Calculated properties

According to PBE, Mg2Zn2S2SeTe (space group P1) (-3% biaxial strain in the (001) plane, other dimensions held) has a theoretical smallest direct gap of 1.753 eV.
At the PBE level, NaInTe2 (space group I4/mcm) shows a hole mass (harmonic mean over directions) of 0.470 m_e.
At the PBE+D3(BJ) level, trigonal ZrSnTe4 (space group P3m1) (biaxially strained by +1.6% in the (0001) plane, cell otherwise fixed) shows a density of states within about 0.2 eV of the Fermi level of 0.389 states/eV per atom, an energy relative to the unstrained cell of 4.086 meV/atom and a mean in-plane stress, positive in tension of 1.362 GPa.
At the PBEsol level, AlB2-type hafnium diboride (space group P6/mmm) (under an applied pressure of 12 GPa) shows a resistivity times mean free path, ρλ (along c) of 22.70 10⁻¹⁶ Ω m².
At the HSE06@PBE level, monoclinic InGa2Al3N6 (space group Cm) (under an applied pressure of 16 GPa) shows a theoretical smallest direct gap of 3.636 eV.
According to MACE-MPA-0 (machine-learned potential), monoclinic Fe3Co5 (space group Pm) (remark: doubtful) has a volume of 11.5 Å³ per atom.
At the r2SCAN level, monoclinic ZnInGaTe4 (space group C2) shows a shortest distance from In to its first shell of neighbours of 2.812 Å and a longest distance from In to its first shell of neighbours of 2.812 Å.
At the PBEsol level, monoclinic ScTaO4 (scandium orthotantalate) (space group P21) ((100) biaxial strain, ε = +3%) shows a hole mass (harmonic mean over directions) of 1.010 m_e, an energy relative to the unstrained cell of 22.43 meV/atom and a mean in-plane stress, positive in tension of 10.82 GPa.
According to PBE, antiperovskite La3AlC has a density of states within about 0.2 eV of the Fermi level of 0.789 states/eV per atom, a shear modulus (Hill average) of 34.91 GPa, a Young's modulus (Hill average) of 86.76 GPa, an elastic constant C11 of 105.4 GPa, an elastic constant C12 of 31.64 GPa and an elastic constant C44 of 33.66 GPa.
According to HSE06@PBE, a 2D sheet of LaYGeI2 (ε_biax = +1.5% in plane) (remark: doubtful) has an ionization potential of 5.04 eV.
According to PBE, orthorhombic ordered In0.4Ga0.6P0.8As0.2 (space group Imm2) ((010) biaxial strain, ε = +0.8%) has a hole mass (harmonic mean over directions) of 0.112 m_e, an energy relative to the unstrained cell of 1.228 meV/atom and a mean in-plane stress, positive in tension of 1.111 GPa.
According to GFN1-xTB (tight binding), orthorhombic ordered Si0.5Ge0.5 (space group I212121) has a volume of 23.1 Å³ per atom.
According to PET-OMAD-S (machine-learned potential), tetragonal LiPt6Zn (space group P4/mmm) has a formation energy of -0.36 eV per atom.
According to PBE, CeNi4Cd (space group F-43m) (-0.75% uniaxial strain along [001]) (remark: without LO-TO splitting) has a highest zone-center phonon frequency of 284 cm⁻¹.
According to SCAN, tetragonal AlNiCu (space group I4mm) (remark: doubtful: it includes the strain energy of another functional's geometry) has a formation energy of -0.43 eV per atom.
According to CHGNet 0.3.0 (machine-learned potential), cubic Fe5Co3 (space group Im-3m) (biaxially strained by +3% in the (111) plane, cell otherwise fixed) has an energy relative to the unstrained cell of 20.44 meV/atom and a mean in-plane stress, positive in tension of 9.318 GPa.